{"compound": "Zr5C2N3", "space_group": "I4/mmm", "system": "(110) surface plane, 9.2 Å thick", "method": "r2SCAN+rVV10", "density of states within about 0.2 eV of the Fermi level [states/eV per atom]": 0.203}
{"compound": "orthorhombic Cu3Ge", "system": "(100) surface plane, 4.2 Å thick", "method": "DFT (r2SCAN)", "density of states within about 0.2 eV of the Fermi level [states/eV per atom]": 0.380}
{"compound": "SnZn2Mg3", "space_group": "P4/mmm", "system": "(110) surface plane, 4.7 Å thick", "method": "DFT-PBEsol", "remark": "doubtful", "density of states within about 0.2 eV of the Fermi level [states/eV per atom]": 0.305}
{"compound": "Ni5Ir4", "space_group": "I4/mmm", "system": "(110) surface plane, 22.0 Å thick", "method": "HSE03", "density of states within about 0.2 eV of the Fermi level [states/eV per atom]": 1.056}
{"compound": "AuPd2Ca4", "space_group": "R-3m", "system": "(10-11) surface plane, 12.7 Å thick", "method": "DFT-PBEsol", "density of states within about 0.2 eV of the Fermi level [states/eV per atom]": 0.523}
{"compound": "RhRuHf2", "space_group": "P4/mmm", "system": "(110) surface plane, 4.5 Å thick", "method": "hybrid DFT (HSE06)", "density of states within about 0.2 eV of the Fermi level [states/eV per atom]": 0.474}
{"compound": "BiCu", "space_group": "Pmma", "method": "r2SCAN+D4+SOC", "density of states within about 0.2 eV of the Fermi level [states/eV per atom]": 0.248}
{"compound": "GdAu2Si2", "space_group": "I4/mmm", "method": "DFT (r2SCAN)", "density of states within about 0.2 eV of the Fermi level [states/eV per atom]": 0.246, "spin polarisation near the Fermi level [%]": -4.81, "largest spin moment on one atom [μB]": 7.094}
{"compound": "SnCuAuAg", "space_group": "P3m1", "system": "(11-20) surface plane, 8.4 Å thick", "method": "rev-vdW-DF2", "remark": "doubtful", "density of states within about 0.2 eV of the Fermi level [states/eV per atom]": 0.326}
{"compound": "InAg", "space_group": "P21/m", "system": "(100) surface plane, 9.7 Å thick", "method": "hybrid DFT (HSE06)", "remark": "doubtful", "density of states within about 0.2 eV of the Fermi level [states/eV per atom]": 0.274}
{"compound": "PtRu", "space_group": "P4/nmm", "method": "hybrid DFT (HSE06)", "density of states within about 0.2 eV of the Fermi level [states/eV per atom]": 0.639, "mean Fermi velocity [10⁵ m/s]": 6.995}
{"compound": "In2Ni4Sr", "space_group": "I4/mcm", "system": "(101) surface plane, 5.5 Å thick", "method": "DFT-PBEsol", "density of states within about 0.2 eV of the Fermi level [states/eV per atom]": 0.911}